Relaxed structures from a DFT study of interstitial O near the interface of monoclinic HfO2(001) on amorphous SiO2

They can include metastable forms and reference structures, such as a clean host or a free molecule. Learned potentials proposed many of the starting structures, and made any amorphous part.

A periodic cell (Hf50O179Si39, charge +2), relaxed in r2SCAN:
268
Lattice="11.4649 0 0 0.1224 11.5557 0 0 0 26.6217" pbc="T T T"
O 0.522 4.079 0.035
O 10.468 1.843 0.084
O 2.876 8.639 0.086
O 7.924 8.854 0.111
O 3.425 11.312 0.083
O 1.175 6.726 0.205
O 6.098 4.151 0.28
O 2.758 2.284 0.501
O 0.577 9.303 0.498
O 7.432 0.258 0.612
O 9.642 5.282 0.553
O 5.462 6.99 0.745
Hf 5.657 11.402 0.653
Hf 3.547 6.775 0.916
Hf 9.981 9.018 0.956
Hf 0.758 2.234 1.197
Hf 7.716 4.503 1.202
Hf 9.107 0.795 1.378
Hf 4.682 3.184 1.361
Hf 2.386 10.094 1.535
Hf 0.119 5.58 1.568
O 3.574 4.9 1.742
Hf 6.81 7.998 1.661
O 1.164 0.309 1.766
O 8.272 2.699 1.786
O 5.819 9.725 1.873
O 10.621 7.358 1.997
O 5.449 1.452 2.356
O 10.109 10.697 2.392
O 0.893 3.77 2.532
O 7.733 6.166 2.45
O 3.268 8.348 2.564
O 10.789 1.753 2.725
O 8.596 8.675 2.709
O 6.269 4.035 2.803
O 1.642 6.272 2.837
O 3.828 10.966 2.777
O 3.516 2.851 3.223
O 10.319 5.122 3.24
O 8.122 0.568 3.274
O 1.226 9.734 3.272
O 5.875 7.584 3.491
Hf 0.189 0 3.628
Hf 7.115 2.299 3.651
Hf 2.6 4.619 3.677
Hf 9.476 6.971 3.683
Hf 4.811 9.346 3.728
Hf 3.952 1.052 4.006
Hf 10.837 3.355 4.129
Hf 6.297 5.69 4.145
Hf 1.751 7.932 4.114
Hf 8.645 10.307 4.069
O 1.912 0.79 4.401
O 6.63 10.042 4.442
O 8.83 3.044 4.494
O 4.299 5.4 4.467
O 11.204 7.566 4.561
O 5.842 1.312 5.028
O 10.524 10.543 5.042
O 1.285 3.632 5.098
O 8.197 5.927 5.109
O 3.626 8.242 5.159
O 11.122 1.467 5.327
O 4.343 10.716 5.347
O 6.57 3.779 5.372
O 2.04 6.071 5.426
O 8.915 8.387 5.351
O 3.57 2.041 5.9
O 1.345 8.965 5.939
O 8.258 11.3 5.925
O 10.477 4.379 5.964
O 5.936 6.584 6.053
Hf 1.57 1.733 6.256
Hf 8.456 4.062 6.313
Hf 10.821 8.635 6.305
Hf 6.258 10.963 6.27
Hf 3.911 6.359 6.355
Hf 9.877 0.432 6.679
Hf 5.297 2.74 6.685
Hf 3.091 9.65 6.729
Hf 0.758 5.049 6.758
Hf 7.68 7.35 6.755
O 2.1 11.437 7.036
O 8.947 2.252 7.134
O 4.331 4.524 7.13
O 6.681 9.118 7.089
O 11.301 6.851 7.22
O 10.857 10.296 7.64
O 6.195 1.052 7.657
O 1.627 3.35 7.716
O 8.552 5.653 7.77
O 3.978 7.952 7.769
O 0.066 1.308 7.947
O 4.759 10.522 7.929
O 6.976 3.632 7.987
O 9.335 8.211 7.987
O 2.418 5.914 8.06
O 8.814 0.116 8.521
O 4.251 2.42 8.535
O 11.129 4.701 8.648
O 1.999 9.3 8.555
O 6.645 7.035 8.691
Hf 7.88 1.888 8.885
Hf 3.295 4.187 8.932
Hf 5.639 8.804 8.917
Hf 1.059 11.117 8.85
Hf 10.229 6.519 8.989
Hf 4.691 0.591 9.266
Hf 9.365 9.86 9.302
Hf 0.114 2.873 9.356
Hf 7.048 5.196 9.397
Hf 2.454 7.537 9.435
O 2.689 0.242 9.649
O 7.379 9.543 9.703
O 9.596 2.483 9.901
O 5.038 4.892 9.855
O 0.481 7.116 9.937
O 11.25 10.1 10.205
O 6.578 0.836 10.254
O 1.985 3.161 10.313
O 8.919 5.452 10.434
O 4.381 7.711 10.406
O 0.436 0.983 10.522
O 7.303 3.315 10.543
O 5.125 10.206 10.511
O 9.621 7.973 10.624
O 2.761 5.566 10.682
O 4.307 1.59 11.076
O 8.957 10.946 11.124
O 2.087 8.739 11.197
O 11.227 3.815 11.359
Hf 2.309 1.132 11.511
O 6.646 6.111 11.489
Hf 9.17 3.651 11.619
Hf 4.661 5.89 11.634
Hf 7.052 10.459 11.573
Hf 11.527 8.344 11.687
Hf 10.6 0.03 11.823
Hf 6.112 2.187 11.79
Hf 3.895 9.408 11.92
Hf 1.587 4.448 11.96
Hf 8.418 7.069 12.018
O 7.467 8.707 12.349
O 3.012 11.059 12.324
O 4.964 3.843 12.532
O 1.341 7.008 12.749
O 10.989 9.903 12.717
O 9.631 1.686 12.809
O 2.559 2.797 12.815
O 7.208 0.672 12.863
O 7.605 3.084 13.05
O 4.011 7.648 13.042
O 0.717 0.656 13.114
O 9.242 5.065 13.112
O 10.27 7.277 13.096
O 5.471 10.464 13.077
O 3.119 5.378 13.293
O 0.211 5.297 13.48
O 4.79 1.536 13.617
Si 3.988 3.01 13.57
Si 8.234 1.706 13.658
Si 2.698 6.902 13.675
O 0.846 4.363 14.088
Si 9.865 6.092 14.22
O 1.59 9.806 14.281
Si 5.18 11.541 14.26
Si 0.862 11.298 14.448
O 8.452 6.857 14.676
O 3.804 3.446 15.066
O 3.954 10.945 15.082
O 10.818 11.078 15.052
O 2.316 7.413 15.159
O 8.187 1.683 15.274
O 6.175 0.193 15.387
O 10.445 5.507 15.623
Si 1.59 8.813 15.584
O 1.588 0.445 15.658
O 8.949 9.244 15.736
Si 8.365 7.759 16.042
O 11.489 8.668 15.964
Si 10.395 9.888 16.077
Si 6.878 1.364 16.244
Si 2.928 11.131 16.309
O 5.952 2.7 16.39
Si 4.565 3.557 16.488
O 6.846 7.783 16.503
O 4.755 5.144 16.706
O 2.405 9.636 16.725
Si 10.395 5.929 17.221
O 9.227 7.056 17.23
O 3.482 0.346 17.535
O 10.404 10.506 17.544
O 3.523 2.983 17.564
O 0.362 6.559 17.595
O 7.209 0.787 17.71
O 4.62 7.688 17.671
Si 6.11 8.321 17.843
O 6.359 9.906 17.842
Si 4.306 6.108 17.939
O 10.13 4.761 18.334
O 2.758 5.928 18.277
Si 3.116 1.673 18.41
O 1.545 1.625 18.748
Si 7.069 11.074 18.722
Si 1.348 6.399 18.871
Si 10.135 10.643 19.126
O 5.21 5.592 19.169
O 6.696 7.751 19.249
O 8.521 10.676 19.34
O 10.749 0.426 19.628
O 1.482 7.801 19.633
O 4.044 1.699 19.71
Si 10.817 4.44 19.814
Si 0.455 1.49 19.95
O 0.731 5.287 19.862
O 10.83 9.393 19.891
O 5.99 11.338 19.889
O 11.156 2.895 20.051
Si 6.246 6.431 20.075
O 7.521 5.518 20.386
Si 0.813 8.972 20.5
O 1.871 10.209 20.486
Si 4.891 0.767 20.717
O 9.888 4.869 21.065
O 1.275 1.064 21.301
O 5.941 1.696 21.505
O 5.468 6.786 21.459
O 3.756 0.005 21.622
Si 8.403 5.027 21.648
Si 2.268 11.278 21.656
O 5.25 4.165 21.951
O 0.604 8.509 22.041
O 7.788 3.608 22.199
Si 6.289 2.994 22.377
Si 5.037 5.662 22.541
O 8.336 6.183 22.804
O 3.539 5.793 23.067
O 1.765 10.617 23.074
Si 0.779 9.34 23.416
O 5.987 5.785 23.85
O 6.047 2.475 23.904
O 10.802 9.812 23.958
Si 7.361 6.571 24.054
O 10.101 0.695 24.313
O 1.666 4.729 24.341
O 7.069 8.133 24.293
O 11.239 2.974 24.391
Si 3.194 5.17 24.529
O 8.281 10.374 24.475
O 3.511 1.407 24.572
O 1.341 8.377 24.587
O 10.644 5.47 24.758
Si 9.803 10.753 24.785
Si 4.781 2.42 24.882
O 4.087 3.867 24.922
Si 0.304 4.356 25.046
Si 11.071 1.605 25.182
Si 7.26 9.405 25.286
O 8.077 5.999 25.41
O 1.1 1.056 25.666
O 3.452 6.22 25.678
O 5.931 10.205 25.699
Si 9.65 6.192 25.798
Si 2.735 1.077 25.959
O 10.109 7.704 26.006
Si 1.378 8.207 26.183
O 5.188 1.817 26.358
O 9.957 10.766 26.411

A periodic cell (Hf50O179Si39, charge +2), relaxed in r2SCAN:
268
Lattice="11.4649 0 0 0.1224 11.5557 0 0 0 26.6217" pbc="T T T"
O 0.522 4.078 0.035
O 10.468 1.843 0.084
O 2.876 8.638 0.086
O 7.924 8.854 0.112
O 3.425 11.311 0.083
O 1.175 6.725 0.204
O 6.097 4.15 0.279
O 2.757 2.284 0.5
O 0.577 9.303 0.497
O 7.432 0.258 0.612
O 9.642 5.281 0.554
O 5.462 6.989 0.745
Hf 5.657 11.402 0.653
Hf 3.546 6.774 0.916
Hf 9.981 9.017 0.955
Hf 0.757 2.233 1.197
Hf 7.716 4.503 1.201
Hf 9.107 0.794 1.377
Hf 4.681 3.183 1.361
Hf 2.386 10.094 1.535
Hf 0.119 5.579 1.568
O 3.573 4.899 1.742
Hf 6.809 7.997 1.661
O 1.164 0.308 1.766
O 8.272 2.699 1.786
O 5.819 9.725 1.873
O 10.62 7.358 1.997
O 5.448 1.452 2.356
O 7.733 6.166 2.45
O 10.109 10.697 2.392
O 0.892 3.769 2.532
O 3.267 8.348 2.564
O 10.789 1.753 2.725
O 8.596 8.675 2.709
O 6.268 4.035 2.802
O 1.642 6.271 2.837
O 3.828 10.965 2.777
O 3.516 2.85 3.223
O 10.319 5.122 3.24
O 8.122 0.567 3.274
O 1.225 9.733 3.272
O 5.875 7.584 3.491
Hf 0.188 -0.001 3.628
Hf 7.115 2.299 3.651
Hf 2.599 4.619 3.677
Hf 9.475 6.97 3.683
Hf 4.81 9.346 3.728
Hf 3.951 1.052 4.006
Hf 10.836 3.355 4.129
Hf 6.297 5.69 4.145
Hf 1.75 7.931 4.114
Hf 8.644 10.307 4.069
O 1.912 0.789 4.401
O 6.63 10.042 4.442
O 8.83 3.043 4.493
O 4.298 5.399 4.467
O 11.204 7.566 4.561
O 5.841 1.312 5.028
O 10.524 10.543 5.041
O 1.285 3.631 5.098
O 8.197 5.927 5.109
O 3.626 8.241 5.159
O 11.121 1.467 5.327
O 4.343 10.716 5.347
O 6.57 3.779 5.372
O 2.039 6.07 5.426
O 8.914 8.387 5.351
O 3.57 2.041 5.9
O 1.344 8.965 5.939
O 8.258 11.3 5.925
O 10.477 4.379 5.964
O 5.936 6.583 6.053
Hf 1.57 1.733 6.256
Hf 8.456 4.062 6.313
Hf 10.821 8.635 6.305
Hf 6.257 10.962 6.27
Hf 3.911 6.359 6.355
Hf 9.877 0.431 6.679
Hf 5.297 2.739 6.685
Hf 3.09 9.65 6.729
Hf 0.758 5.048 6.758
Hf 7.68 7.35 6.755
O 2.1 11.436 7.035
O 8.946 2.252 7.133
O 4.33 4.523 7.13
O 6.681 9.117 7.089
O 11.301 6.851 7.22
O 10.857 10.295 7.64
O 6.194 1.052 7.657
O 1.627 3.349 7.716
O 8.551 5.652 7.77
O 3.977 7.952 7.769
O 0.066 1.307 7.947
O 4.759 10.521 7.929
O 6.976 3.632 7.987
O 9.335 8.211 7.987
O 2.418 5.914 8.06
O 8.814 0.115 8.521
O 4.25 2.42 8.535
O 11.129 4.7 8.648
O 1.999 9.299 8.555
O 6.644 7.035 8.691
Hf 7.879 1.887 8.885
Hf 3.295 4.187 8.932
Hf 5.639 8.803 8.917
Hf 1.059 11.116 8.85
Hf 10.228 6.519 8.989
Hf 4.691 0.59 9.266
Hf 9.365 9.86 9.302
Hf 0.114 2.872 9.356
Hf 7.048 5.196 9.397
Hf 2.454 7.537 9.435
O 2.689 0.242 9.65
O 7.379 9.542 9.703
O 9.596 2.483 9.901
O 5.038 4.892 9.855
O 0.481 7.116 9.937
O 11.249 10.1 10.205
O 6.578 0.835 10.254
O 1.984 3.161 10.313
O 8.919 5.451 10.434
O 4.38 7.711 10.406
O 0.436 0.983 10.522
O 7.303 3.315 10.543
O 5.125 10.205 10.511
O 9.621 7.973 10.624
O 2.761 5.566 10.681
O 4.307 1.59 11.076
O 8.957 10.946 11.124
O 2.086 8.739 11.197
O 11.227 3.814 11.359
Hf 2.309 1.131 11.512
O 6.646 6.11 11.489
Hf 9.17 3.65 11.619
Hf 4.661 5.89 11.635
Hf 7.052 10.458 11.574
Hf 11.527 8.343 11.687
Hf 10.6 0.029 11.824
Hf 6.112 2.187 11.79
Hf 3.894 9.407 11.92
Hf 1.587 4.448 11.959
Hf 8.418 7.068 12.018
O 7.467 8.706 12.349
O 3.011 11.059 12.324
O 4.963 3.843 12.532
O 10.989 9.902 12.717
O 9.631 1.686 12.809
O 2.559 2.797 12.815
O 1.341 7.009 12.75
O 7.208 0.671 12.864
O 7.605 3.083 13.049
O 4.011 7.647 13.042
O 0.717 0.656 13.114
O 9.242 5.065 13.112
O 10.269 7.276 13.097
O 5.471 10.464 13.078
O 3.118 5.378 13.292
O 0.212 5.298 13.48
O 4.79 1.536 13.617
Si 3.988 3.01 13.57
Si 8.233 1.705 13.658
Si 2.698 6.902 13.675
O 0.844 4.361 14.086
Si 9.866 6.091 14.22
O 1.591 9.806 14.282
Si 5.18 11.541 14.26
Si 0.862 11.297 14.448
O 8.453 6.855 14.679
O 3.803 3.447 15.066
O 3.954 10.946 15.082
O 10.818 11.078 15.052
O 2.317 7.413 15.159
O 8.188 1.683 15.274
O 6.175 0.193 15.387
O 10.447 5.506 15.624
Si 1.591 8.813 15.585
O 1.587 0.444 15.659
O 8.95 9.243 15.736
Si 8.367 7.757 16.044
O 11.49 8.668 15.965
Si 10.395 9.887 16.077
Si 6.878 1.365 16.244
Si 2.928 11.131 16.31
O 5.952 2.701 16.389
Si 4.565 3.558 16.487
O 6.848 7.782 16.506
O 4.755 5.145 16.705
O 2.406 9.636 16.726
Si 10.397 5.928 17.221
O 9.23 7.056 17.232
O 3.481 0.347 17.537
O 10.403 10.506 17.543
O 3.524 2.984 17.564
O 0.366 6.555 17.594
O 7.209 0.788 17.711
O 4.621 7.688 17.672
Si 6.112 8.322 17.844
O 6.36 9.906 17.841
Si 4.308 6.108 17.939
O 10.131 4.76 18.335
O 2.761 5.927 18.283
Si 3.117 1.673 18.41
O 1.546 1.627 18.748
Si 7.069 11.075 18.722
Si 1.35 6.398 18.872
Si 10.135 10.643 19.126
O 5.216 5.592 19.167
O 6.697 7.753 19.251
O 8.521 10.677 19.341
O 10.75 0.426 19.628
O 1.481 7.8 19.634
O 4.045 1.7 19.71
Si 10.818 4.44 19.816
O 0.732 5.286 19.863
O 10.83 9.394 19.89
O 5.99 11.338 19.889
Si 0.456 1.49 19.95
O 11.156 2.895 20.054
Si 6.247 6.432 20.076
O 7.523 5.52 20.388
Si 0.813 8.972 20.5
O 1.871 10.208 20.486
Si 4.891 0.767 20.716
O 9.889 4.87 21.066
O 1.275 1.063 21.301
O 5.942 1.696 21.503
O 5.467 6.786 21.458
O 3.757 0.005 21.622
Si 8.404 5.028 21.65
Si 2.269 11.277 21.656
O 5.25 4.165 21.95
O 0.603 8.51 22.041
O 7.788 3.608 22.2
Si 6.289 2.994 22.377
Si 5.037 5.662 22.54
O 8.337 6.182 22.807
O 3.539 5.792 23.067
O 1.766 10.616 23.074
Si 0.779 9.34 23.416
O 5.986 5.785 23.849
O 6.046 2.474 23.903
O 10.803 9.812 23.959
Si 7.361 6.57 24.055
O 10.1 0.695 24.313
O 1.665 4.73 24.342
O 7.068 8.133 24.293
O 11.239 2.973 24.391
Si 3.194 5.17 24.529
O 8.281 10.373 24.475
O 3.51 1.407 24.572
O 1.341 8.376 24.587
O 10.643 5.469 24.758
Si 9.803 10.753 24.785
Si 4.781 2.419 24.881
O 4.086 3.867 24.922
Si 0.303 4.356 25.046
Si 11.07 1.605 25.182
Si 7.26 9.405 25.286
O 8.076 5.999 25.412
O 1.1 1.055 25.666
O 3.452 6.22 25.678
O 5.931 10.205 25.699
Si 9.649 6.191 25.799
Si 2.735 1.077 25.959
O 10.108 7.703 26.006
Si 1.377 8.207 26.183
O 5.188 1.817 26.358
O 9.956 10.766 26.411

A periodic cell (Hf50O179Si39, charge +2), relaxed in r2SCAN:
268
Lattice="11.4649 0 0 0.1224 11.5557 0 0 0 26.6217" pbc="T T T"
O 0.52 4.085 0.031
O 10.47 1.847 0.078
O 2.875 8.646 0.075
O 7.926 8.861 0.103
O 3.425 11.32 0.074
O 1.171 6.734 0.198
O 6.101 4.161 0.275
O 2.76 2.294 0.491
O 0.579 9.312 0.491
O 7.436 0.264 0.605
O 9.649 5.294 0.55
Hf 5.664 11.411 0.64
O 5.461 7.005 0.74
Hf 3.547 6.786 0.911
Hf 9.982 9.031 0.948
Hf 0.76 2.245 1.19
Hf 7.717 4.516 1.194
Hf 9.106 0.808 1.371
Hf 4.686 3.195 1.351
Hf 2.387 10.105 1.524
Hf 0.121 5.592 1.562
O 3.576 4.91 1.736
Hf 6.81 8.011 1.654
O 1.164 0.32 1.757
O 8.276 2.713 1.783
O 5.821 9.74 1.867
O 10.62 7.371 1.99
O 5.452 1.466 2.351
O 7.734 6.181 2.442
O 10.11 10.712 2.383
O 0.895 3.783 2.526
O 3.269 8.364 2.556
O 10.792 1.767 2.721
O 8.597 8.692 2.703
O 6.272 4.05 2.797
O 1.647 6.287 2.828
O 3.827 10.98 2.77
O 3.519 2.865 3.216
O 10.321 5.137 3.237
O 8.123 0.582 3.269
O 1.227 9.749 3.264
O 5.877 7.601 3.486
Hf 0.191 0.014 3.62
Hf 7.117 2.314 3.644
Hf 2.603 4.633 3.667
Hf 9.476 6.986 3.675
Hf 4.812 9.363 3.72
Hf 3.954 1.067 3.997
Hf 10.838 3.369 4.122
Hf 6.299 5.706 4.137
Hf 1.751 7.947 4.104
Hf 8.645 10.322 4.062
O 1.912 0.811 4.39
O 6.631 10.061 4.438
O 8.832 3.056 4.491
O 4.3 5.418 4.459
O 11.203 7.587 4.551
O 5.844 1.329 5.024
O 10.523 10.561 5.032
O 1.286 3.649 5.09
O 8.198 5.944 5.102
O 3.625 8.26 5.15
O 11.122 1.483 5.326
O 8.913 8.405 5.345
O 4.343 10.735 5.34
O 6.572 3.797 5.367
O 2.039 6.088 5.414
O 3.572 2.057 5.894
O 1.344 8.979 5.932
O 8.26 11.318 5.925
O 10.479 4.393 5.958
O 5.936 6.604 6.045
Hf 1.573 1.754 6.247
Hf 8.458 4.079 6.305
Hf 3.91 6.38 6.344
Hf 10.82 8.656 6.295
Hf 6.257 10.984 6.264
Hf 9.876 0.453 6.674
Hf 5.298 2.758 6.678
Hf 0.761 5.067 6.746
Hf 7.676 7.371 6.747
Hf 3.086 9.672 6.718
O 2.088 11.456 7.02
O 8.948 2.272 7.138
O 4.332 4.544 7.119
O 6.681 9.14 7.084
O 11.292 6.865 7.203
O 10.853 10.318 7.627
O 6.199 1.073 7.656
O 1.629 3.37 7.708
O 8.551 5.671 7.759
O 3.977 7.974 7.759
O 4.756 10.547 7.922
O 0.066 1.338 7.951
O 6.978 3.649 7.983
O 2.417 5.937 8.044
O 9.333 8.231 7.985
O 8.822 0.141 8.533
O 4.251 2.444 8.527
O 2.008 9.334 8.548
O 11.129 4.718 8.641
O 6.645 7.055 8.683
Hf 1.057 11.14 8.843
Hf 7.885 1.913 8.889
Hf 3.295 4.213 8.919
Hf 5.634 8.826 8.911
Hf 10.222 6.53 8.97
Hf 4.688 0.612 9.256
Hf 9.364 9.879 9.298
Hf 0.118 2.897 9.35
Hf 7.044 5.213 9.386
Hf 2.461 7.566 9.421
O 2.676 0.3 9.63
O 7.373 9.554 9.705
O 5.041 4.91 9.843
O 9.609 2.534 9.908
O 0.484 7.126 9.906
O 11.242 10.135 10.182
O 6.572 0.852 10.251
O 1.96 3.226 10.314
O 8.908 5.471 10.424
O 4.388 7.744 10.394
O 0.427 1.022 10.541
O 7.303 3.332 10.547
O 5.105 10.227 10.506
O 9.646 7.976 10.625
O 2.783 5.607 10.653
O 4.291 1.626 11.064
O 8.95 10.929 11.141
O 2.068 8.709 11.201
O 11.211 3.952 11.433
Hf 2.304 1.176 11.499
O 6.641 6.137 11.473
Hf 9.166 3.664 11.639
Hf 4.658 5.909 11.626
Hf 7.03 10.459 11.573
Hf 0.097 8.258 11.692
Hf 6.103 2.2 11.785
Hf 10.73 11.547 11.812
Hf 1.57 4.563 11.948
Hf 3.85 9.413 11.908
Hf 8.413 7.075 11.977
O 7.457 8.708 12.348
O 2.947 11.072 12.278
O 4.979 3.867 12.507
O 1.227 6.652 12.694
O 11.045 9.86 12.682
O 9.594 1.647 12.759
O 2.532 2.859 12.817
O 7.168 0.661 12.862
O 3.876 7.611 12.984
O 7.601 3.073 13.057
O 9.202 5.101 13.108
O 10.26 7.272 13.138
O 5.422 10.476 13.073
O 0.685 0.694 13.157
O 3.151 5.305 13.311
O 4.765 1.577 13.587
Si 8.22 1.68 13.638
Si 3.981 3.081 13.557
Si 2.588 6.804 13.615
Si 5.02 0.027 14.236
O 0.883 3.853 14.196
Si 9.763 6.128 14.221
O 11.425 3.072 14.318
O 1.564 9.814 14.274
Si 0.82 11.294 14.466
O 8.389 6.855 14.735
O 3.89 11.028 15.044
O 10.756 11.058 15.015
O 3.83 3.451 15.074
O 2.205 7.382 15.074
O 8.189 1.649 15.256
O 6.129 0.214 15.38
O 10.549 5.534 15.512
Si 1.568 8.8 15.559
O 1.506 0.401 15.724
O 8.926 9.235 15.804
O 11.476 8.691 15.987
Si 8.361 7.746 16.105
Si 10.374 9.9 16.092
Si 6.877 1.361 16.231
Si 2.9 11.115 16.309
O 5.982 2.716 16.394
Si 4.586 3.555 16.495
O 6.858 7.744 16.601
O 4.77 5.141 16.727
O 2.443 9.585 16.683
Si 10.473 5.901 17.153
O 9.284 6.997 17.212
O 3.459 0.312 17.544
O 0.431 6.535 17.538
O 10.414 10.559 17.54
O 3.539 2.956 17.554
O 7.213 0.783 17.696
O 4.607 7.694 17.694
O 6.341 9.921 17.836
Si 6.088 8.34 17.89
Si 4.323 6.107 17.956
O 10.203 4.719 18.254
O 2.783 5.905 18.31
Si 3.117 1.654 18.405
O 1.546 1.624 18.744
Si 7.069 11.08 18.717
Si 1.368 6.405 18.858
Si 10.138 10.663 19.125
O 5.235 5.609 19.184
O 6.662 7.811 19.314
O 8.522 10.676 19.329
O 10.745 0.44 19.649
O 1.479 7.819 19.598
O 4.044 1.686 19.705
Si 10.829 4.44 19.778
O 0.722 5.315 19.851
O 10.834 9.404 19.872
O 6.001 11.342 19.892
Si 0.465 1.494 19.954
O 11.179 2.906 20.052
Si 6.24 6.463 20.108
O 7.523 5.558 20.393
Si 0.817 8.981 20.484
O 1.875 10.217 20.476
Si 4.896 0.766 20.718
O 9.875 4.875 21.006
O 1.289 1.069 21.301
O 5.941 1.704 21.499
O 5.455 6.801 21.487
O 3.765 0 21.623
Si 8.409 5.036 21.636
Si 2.276 11.278 21.654
O 5.253 4.173 21.948
O 0.609 8.512 22.023
O 7.792 3.614 22.178
Si 6.293 3.001 22.371
Si 5.037 5.662 22.556
O 8.353 6.176 22.808
O 3.538 5.791 23.076
O 1.77 10.613 23.066
Si 0.778 9.338 23.403
O 6.053 2.483 23.898
O 5.998 5.777 23.855
O 10.8 9.816 23.936
Si 7.371 6.57 24.053
O 10.104 0.699 24.302
O 1.668 4.72 24.34
O 7.075 8.133 24.285
O 11.227 2.982 24.387
Si 3.192 5.168 24.536
O 8.282 10.377 24.464
O 3.515 1.414 24.563
O 1.335 8.378 24.578
O 10.65 5.482 24.753
Si 9.805 10.756 24.773
Si 4.787 2.423 24.876
O 4.093 3.871 24.925
Si 0.301 4.361 25.042
Si 11.07 1.61 25.175
Si 7.262 9.409 25.277
O 8.084 6.004 25.412
O 1.103 1.067 25.654
O 3.45 6.223 25.679
O 5.933 10.208 25.689
Si 9.658 6.203 25.796
Si 2.737 1.087 25.95
O 10.112 7.717 25.997
Si 1.375 8.214 26.176
O 5.192 1.821 26.351
O 9.962 10.77 26.397
